HfZrO4 (P-1), Ta on Hf's site, an ordered alloy; DD-RSH-CAM; distance from the Ta atom to its nearest neighbour, O (charge +1) 1.93 Å; displacement of the Ta atom from the lattice site (charge +1) 0.02 Å; distance from the Ta atom to its nearest neighbour, O (charge 0) 2.01 Å; displacement of the Ta atom from the lattice site (charge 0) 0.02 Å; distance from the Ta atom to its nearest neighbour, O (charge -1) 2.10 Å; displacement of the Ta atom from the lattice site (charge -1) 0.06 Å
amorphous InGaZnO$_4$ with a low mass density of 5.53 g cm⁻³, Ga atom (bonded to 4 O; 2.49 Å from the defect) at an O vacancy holding one H (charge +1; as H on metal; the missing O was bonded to 1 In and 2 Ga; nearest metals Ga at 1.7 Å, In at 2.2 Å, Ga at 2.5 Å, Zn at 3.0 Å and Ga at 3.5 Å); HSE06 on r2SCAN geometries (remark: such values missed their lab check; a learned potential made the glass); quadrupole coupling C_Q of ⁷¹Ga 19.2 MHz
monolayer WSe$_2$ with an adsorbed Bi_4 cluster, lowest-energy structure found, unreacted with the surface; HSE06+D3(BJ)//r2SCAN+rVV10 (remark: the same calculation in r2SCAN+rVV10 missed its lab check); binding energy per atom against isolated adatoms (positive if bound) 1.86 eV; binding energy per atom against free atoms (positive if bound) 2.41 eV; energy to split into adsorbed clusters of 2 and 2 atoms 3.22 eV
amorphous In-Ga oxide (In:Ga = 3:1), O atom (of those within 4 Å) whose 1s level changes most at an O vacancy (charge 0); r2SCAN ΔSCF (remark: not checked against measurements; a learned potential made the glass; some sites may ionize in a larger cell; some sites aren't minima in HSE06; some sites include a lasting rearrangement of the glass); core-level O 1s binding-energy shift (relative to its element's mean in the defect-free film, mean over 14 sites) -0.21 eV; core-level O 1s binding-energy shift (relative to its element's mean in the defect-free film, lowest of 14 sites) -1.50 eV; core-level O 1s binding-energy shift (relative to its element's mean in the defect-free film, highest of 14 sites) 0.22 eV; scatter (1σ) of the core-level O 1s binding-energy shift (over 14 sites) 0.44 eV; core-level O 1s binding-energy shift (relative to its element's mean in the defect-free film, mean over the 5 sites where it's bonded to 2 In and 1 Ga) -0.20 eV; core-level O 1s binding-energy shift (relative to its element's mean in the defect-free film, mean over the 4 sites where it's bonded to 3 In) -0.54 eV
V_O in a-In-Ga-Zn-O (In:Ga:Zn = 4:1:1), mean over 6 sites with 4 In around the O site, Fermi level at the conduction band minimum, against ½O2; HSE06 (remark: a learned potential made the glass; not checked against measurements; some of its traps are shallow in r2SCAN, and may ionise in a larger cell); formation energy (charge 0) 3.36 eV
conversion of adsorbed TiNBr$_3$ and adsorbed hydrogen into adsorbed TiNBr$_2$ and adsorbed HBr on N/Ti-terminated TiN(100); r2SCAN+rVV10//rev-vdW-DF2 (remark: the same calculation in rev-vdW-DF2 missed its lab check; freeing the products takes more than this barrier; only an estimate, as no saddle converged; a reactant or product has no intact minimum); activation barrier from the separately adsorbed reactants 1.65 eV
Rh (No. 225), free-standing (110) nanofilm (thickness 1.21 nm), 9 ML, T = 300 K, I ∥ [001]; RPBE on rescaled r2SCAN geometries (remark: not checked against measurements; functionals differ widely on its moments); ballistic conductance per width (Fermi level shifted by -0.2 eV) 19.4 G₀/nm; ballistic conductance per width (Fermi level shifted by -0.1 eV) 21.9 G₀/nm; ballistic conductance per width (Fermi level shifted by +0.1 eV) 25.0 G₀/nm; ballistic conductance per width (Fermi level shifted by +0.2 eV) 26.8 G₀/nm
F atom transfer from adsorbed SiClF$_2$ to the Si-terminated NiSi$_2$(111) surface, leaving SiClF*; rev-vdW-DF2 (remark: this method missed its lab check); activation barrier from the adsorbed reactant 1.00 eV
AuLaSb (No. 194), structure optimized with r2SCAN; r2SCAN with spin–orbit coupling + Boltzmann transport with a constant relaxation time (remark: the same calculation in r2SCAN missed its lab check on Hall coefficients for a constant mean free path; without dispersion, so weakly bound layers or chains may lie too far apart; its Fermi surface is small, so slight doping could change this greatly); ordinary weak-field Hall coefficient at 295 K (negative if electron-like) (field along a) 2.47 ×10⁻¹⁰ m³/C; ordinary weak-field Hall coefficient at 295 K (negative if electron-like) (field along c) 121 ×10⁻¹⁰ m³/C; ordinary weak-field Hall coefficient at 295 K (negative if electron-like) (averaged over directions) 42.1 ×10⁻¹⁰ m³/C
bilayer of α-In2Se3-type In2S3 (fourfold side down) on α-In2Se3-type In2S3 (fourfold side up) sliding from AcBbA BcCaB to AcBbA CaAbC stacking, registry given bottom first, anions in caps; rev-vdW-DF2 (remark: the same calculation in r2SCAN+rVV10 missed its lab check; a layer's own planes slip at some shifts, so it may keep its form only by symmetry; sensitive to the choice of valence shells); width of a shear domain wall (Frenkel-Kontorova model) 3.59 nm
uncovered (111) face of copper, surface Cu atom (bonded to 9 Cu, and to Cl of the adsorbate; level with the adsorbate-free surface's top heavy atom; one of 6 alike) beside reacted GeCl2 (split into Ge (on Cu) and 2 × Cl (on Cu)), θ = 1.14 nm⁻²; r2SCAN on r2SCAN+rVV10 geometries (remark: other products may be lower); Bader charge of Cu (ground state) 0.15 e; Bader charge of Cu (with the core hole, counting its charge) 0.65 e; range of the initial-state Cu 2p3/2 shifts over the like atoms (highest less lowest) 0.08 eV
the reaction Ru(dmbd)(CO)3(g) + 5/4 CH3OH(g) → Ru(s) + 5/4 dmbd(g) + 3/2 CO2(g) + 5/4 HCHO(g), dmbd: 2,3-dimethylbutadiene; rev-vdW-DF2 (remark: this method missed its lab check, putting depositions too far uphill); electronic reaction energy 0.48 eV; reaction free energy with each gas at 1 bar (200 °C) -0.68 eV; reaction free energy with each gas at 1 bar (300 °C) -0.90 eV; reaction free energy with each gas at 1 bar (400 °C) -1.11 eV
Mo(110) (clean) vs. a-SiO$_2$ (4.1 OH nm⁻²), initial uptake of MoOF4 after the inhibitor acetylacetone (enol) (100 Pa; a layer with a one-molecule gap in each cell wherever it stays), precursor partial pressure 10 Pa; transition-state theory on rev-vdW-DF2//r2SCAN+rVV10 (no better than guessing on published processes) (remark: this method missed its lab check on sticking probabilities; first steps on ideal surfaces, not a film's selectivity; one patch of a glass that a learned potential made; the slab has a lower form; this approach missed its lab check on selectivity; uptake on Mo(110) may be too high); log10 of the uptake rate on Mo(110) over that on SiO2 (250 °C) 0.7; log10 of the uptake rate on Mo(110) over that on SiO2 (400 °C) 1.5
amorphous ternary oxide containing gallium and zinc in a mole ratio of 2 to 1, O atom (bonded to 3 Ga at 1.86 to 1.92 Å) (the highest in coupling of 3 such), defect-free, melt-quenched sample 1; r2SCAN (remark: such values missed their lab check; a learned potential made the glass); quadrupole coupling C_Q of ¹⁷O 6.44 MHz; field-gradient asymmetry η 0.34
second transition state in the aqueous oxidation of the Si-Si bond of Si(SiH3)(PH2)(OH)-SiH3 (a cluster model of silicon with phosphorus) by HO2⁻, 3 further explicit waters, etchant at 1 mol/L, multistep oxidation; at this point: Si-O forms, Si-Si breaks, O-O breaks and H transfer; B3LYP-D4/C-PCM; Si-Si distance (bond to the leaving group) 2.503 Å; magnitude of the imaginary frequency 402 cm-1
bare RuAl(110), Cl atom (bonded to Al) of intact adsorbed AlCl3, coverage 1.00 per nm²; r2SCAN on r2SCAN+rVV10 geometries (remark: at best metastable, as a reacted form is lower); Bader charge of Cl (ground state) -0.79 e; Bader charge of Cl (with the core hole, counting its charge) -0.07 e; adsorbate's gain of Bader electrons with the core hole (which overstates the charge transfer) 0.62
gas-phase dissociative ionization e⁻ + SbH2(NHMe) → SbH(NHMe) + H⁺ + 2 e⁻; PBE0-D3(BJ)//ωB97X-D3(BJ) (remark: not checked against measurements); thermochemical threshold energy at 0 K 16.23 eV
NiSi (Pnma), randomly placed Ni atoms on Si sites, 3.1 per 100 lattice sites, or 6% of the Si sites, atoms at rest, averaged over directions; PBEsol + Kubo-Greenwood (remark: not checked against measurements; a cell changed shape, which a film might not allow); residual resistivity 32.4 μΩ cm; residual resistivity per defect concentration 10 μΩ cm per % of sites
interstitial F at the coincidence interface of Al-terminated θ-CuAl2(001) with two sheets of graphene, one solute atom per 1.08 nm², matched at 3:20 surface cells, rotated by 15°, graphene strained by 3.5% and -0.4%; rev-vdW-DF2 (remark: the same calculation in r2SCAN missed its lab check; an idealized interface, with no sites tried inside the graphene); Rice-Wang change in the work of separation per solute atom (negative if embrittling) (solute on the CuAl2 fracture surface) -0.10 eV
α-cristobalite SiO$_2$(101) surface with 4.9 single silanol groups/nm², reaction O-SiH3* + NH2 → O-SiH2* + NH3 (hydrogen abstraction by a radical; following O-H* + SiH3(NiPr2) → O-SiH3* + HNiPr2; the grafted Si is bonded to one O of the surface), cell area 1.63 nm²; RPBE//r2SCAN+rVV10 (remark: not checked against measurements; no other adsorption site was searched); adsorption energy before reaction (negative if bound) -0.21 eV
oxygen interstitial (O_i) in a-In-Ga-Zn-O with In:Ga:Zn = 1:3:6, site whose relaxed q = 0 state is a peroxy group, bonds in Å: first O to Ga 1.88 and Zn 2.04, second O to Ga 1.99 and Zn 2.00; HISS (remark: a learned potential made the glass; not checked against measurements, and a related check on crystals missed; a single hole may be bound too weakly; one site in one model; a lower form of another sort isn't counted); effective correlation energy U -1.52 eV
Ba + Os system (two neutral atoms in free space), most stable electronic state found, plus sign indicates excess positive charge on the Os side; scalar-relativistic r2SCAN; dipole moment (0.4 Å apart) -3.67 D; dipole moment (0.45 Å apart) -4.93 D; dipole moment (0.5 Å apart) -2.57 D; dipole moment (0.6 Å apart) -3.30 D; dipole moment (0.7 Å apart) -4.57 D; dipole moment (0.8 Å apart) -2.79 D
InN, H$_{i}$ center, net charge +1 e; HSE06 (partly with r2SCAN force constants) + T-matrix (remark: not checked against measurements; the defect's scattering is probably a little low; a weak resonance can come from the cell's size; from a small supercell, whose images affect the defect strongly; rough, as an atom is too loosely held to be harmonic); resonant phonon-scattering frequency 2.3 THz
TiAl$_2$ (No. 65), N$_{i}$ center, with b the longer of the a and b axes; r2SCAN + defect scattering theory (remark: not checked against measurements); residual resistivity in the dilute limit (averaged over directions) 21.7 μΩ cm per at.%; residual resistivity in the dilute limit (along a) 16.3 μΩ cm per at.%; residual resistivity in the dilute limit (along b) 22.0 μΩ cm per at.%; residual resistivity in the dilute limit (along c) 26.7 μΩ cm per at.%